Simulation summary

Si(100)-(2×1):H with one H on each dimer atom, etch step (*Si)2(*SiH)GeF + HF(g) → (*Si)2GeF2 + *SiH2 (HF breaking the Ge-Si dimer bond; Ge in place of the reacting Si atom), 1.18 nm² cell
functional: HSE06-D3(BJ)//r2SCAN+rVV10
remark: not checked against measurements
E_ads before reaction (negative = bound): -0.41 eV
energy of reaction, separated reactants to product: -0.52 eV

α-cristobalite SiO2 cut along the (101) plane and hydroxylated to 4.9 Q³ Si–OH groups per nm², etch step (*O)Si(OH)3 + H3PO4(g) → *OH + Si(OH)3(OPO(OH)2)(g) (H3PO4 breaking the last Si-O back bond; once the site has reacted with 2 H2O), 1.63 nm² cell
functional: HSE06-D3(BJ)//r2SCAN+rVV10 with a CCSD(T) cluster correction
remark: not checked against measurements
adsorption energy E_ads before reaction (negative = exothermic): -1.35 eV
ΔE (separated reactants → separated products): 0.60 eV

clean Si(001) 2×1, reaction H2O(g) → OH* + H* (dissociative adsorption) at neighbouring atoms of two dimers in one row (bare Ge and bare Ge), 2.36 nm² cell
functional: r2SCAN+rVV10
remark: not checked against measurements; the adsorbed state is at another site
E_ads before reaction (negative = bound): -0.95 eV